According to HSE06 on r²SCAN geometries, a Zn atom (neighbours O at 1.91, 1.93, 1.96 and 2.00 Å; nearest metal Zn at 2.96 Å; 6.22 Å from the defect) at interstitial H (charge 0; as H on metal; nearest metals Zn at 1.6 Å, In at 2.0 Å, Zn at 2.5 Å, Zn at 2.7 Å and Ga at 3.0 Å) in amorphous InGaZnO4 (remark: a learned potential made the glass; the structure isn't a minimum in HSE06; the isotropic part lacks core polarization; this form is never the stable one in HSE06) has an isotropic HFCC of ⁶⁷Zn of -0.9 MHz, a ⁶⁷Zn hyperfine tensor eigenvalue closest to zero of -0.7 MHz, a ⁶⁷Zn hyperfine tensor eigenvalue of second-largest magnitude of -0.9 MHz and a ⁶⁷Zn hyperfine tensor eigenvalue of greatest magnitude of -1.1 MHz.